LAK on r²SCAN+rVV10 geometries run on V-doped 2H-WSe₂ (P63/mmc, 12.5% of W sites substituted, 2.0×10²¹ cm⁻³), layered crystal in bulk form, neutral dopant superlattice, r2SCAN+rVV10 cell parameters of the undoped host, SOC excluded (remark: not checked against measurements) finished: mean energy of the minority-spin V d level in the conduction band (above the valence band edge) = 2.00 eV, bottom of the minority-spin V d level in the conduction band (above the valence band edge) = 1.46 eV, top of the minority-spin V d level in the conduction band (above the valence band edge) = 2.73 eV, filling of the minority-spin V d level in the conduction band = 0.0 %, share on V of the minority-spin V d level in the conduction band = 42 %